Calculated properties

RbBaCrF6 (Imma) by r2SCAN+U shifted to the HSE06 gap => refractive index at 589 nm (along a) 1.46, refractive index at 589 nm (along b) 1.49, refractive index at 589 nm (along c) 1.48
La4FeO8 (Cmmm) by r2SCAN+U shifted to the HSE06 gap => refractive index at 589 nm (along a) 2.31, refractive index at 589 nm (along b) 2.27, refractive index at 589 nm (along c) 2.30
KCrH2F6 (C2/c) by r2SCAN+U shifted to the HSE06 gap => refractive index at 589 nm (nearly perpendicular to the bc plane) 1.38, refractive index at 589 nm (at 6° from c) 1.43, refractive index at 589 nm (along b) 1.43
Cs3Dy3HfS8 (R-3m) by r2SCAN+rVV10 shifted to the HSE06 gap => refractive index at 589 nm (across c) 2.36, refractive index at 589 nm (along c) 2.23
γ-MnO(OH) (P21/c) by r2SCAN+U shifted to the HSE06 gap => refractive index at 589 nm (along b) 2.03, refractive index at 589 nm (at 26° from a) 2.18, refractive index at 589 nm (at 50° from c) 2.31 [measured: refractive index 2.25 (manganite, at 589 nm)]
Na2SrNpF8 (I-4m2) by r2SCAN shifted to the HSE06 gap => refractive index at 589 nm (across c) 1.48, refractive index at 589 nm (along c) 1.49
Sr2PH (P2_1/c) by r2SCAN shifted to the HSE06 gap => refractive index at 589 nm (at 6° from c) 2.69, refractive index at 589 nm (along b) 2.70, refractive index at 589 nm (nearly perpendicular to the bc plane) 2.77
Cs2CdSnO4 (I-4) by r2SCAN shifted to the HSE06 gap => refractive index at 589 nm (across c) 1.90, refractive index at 589 nm (along c) 1.85